Calculated properties

When a Zn atom (bonded to 4 O; 3.54 Å from the defect) at an O vacancy (charge 0; the missing O was bonded to 1 In and 3 Zn; nearest metals Zn at 1.6 Å, In at 1.6 Å, Zn at 2.3 Å, Zn at 3.0 Å and Zn at 3.1 Å) in amorphous InGaZnO4 of low density (4.75 g/cm³) is calculated with r2SCAN (remark: such values missed their lab check; a learned potential made the glass; includes a lasting rearrangement of the glass; the sign means little, as η is near 1), the ⁶⁷Zn C_Q is 23.3 MHz and the EFG tensor asymmetry is 0.95.